First-principles data

Compound & Symmetry & Case & Functional & Remark & Result \\
\hline
Cu9Zr2Y & R-3m & neutral copper vacancy defect (site 1 of 3), 36-atom supercell & DFT (r2SCAN) & - & avg. 1NN radial relaxation around the defect (+ outward, − inward) -0.059 Å; maximum host-atom displacement 0.182 Å \\
Ti2AlSn & P4/mmm & neutral Al vacancy, 32-atom cell & DFT (r2SCAN) & - & avg. 1NN radial relaxation around the defect (+ outward, − inward) -0.013 Å; maximum host-atom displacement 0.066 Å \\
ZnIr7 & Fm-3m & neutral iridium vacancy defect (next to 12 Ir), 32-atom supercell & DFT (r2SCAN) & - & avg. 1NN radial relaxation around the defect (+ outward, − inward) -0.007 Å; maximum host-atom displacement 0.007 Å \\
Tl2Li3Br5 & C2/m & neutral bromine vacancy defect (site 3 of 3), 30-atom supercell & DFT (r2SCAN) & - & avg. 1NN radial relaxation around the defect (+ outward, − inward) 0.553 Å; maximum host-atom displacement 1.089 Å \\
Zn5MgSSe5 & Pm & neutral zinc vacancy defect (site 1 of 5), 24-atom supercell & DFT (PBEsol) & - & avg. 1NN radial relaxation around the defect (+ outward, − inward) -0.117 Å; maximum host-atom displacement 0.195 Å \\
ordered In0.625Ga0.375N & Pm & neutral gallium on the indium site (site 3 of 5), 32-atom supercell & hybrid DFT (HSE06) & - & avg. 1NN radial relaxation around the defect (+ outward, − inward) -0.134 Å; maximum host-atom displacement 0.162 Å \\
Ge2Si2C & Cm & neutral germanium vacancy defect (next to 1 C), 50-atom supercell & DFT (r2SCAN) & doubtful: the result may have an error that comes from the set-up or the analysis & avg. 1NN radial relaxation around the defect (+ outward, − inward) 0.212 Å \\
Ag4CuIn & P4/mmm & neutral Cu vacancy, 24-atom cell & DFT (r2SCAN) & - & avg. 1NN radial relaxation around the defect (+ outward, − inward) -0.073 Å; maximum host-atom displacement 0.075 Å \\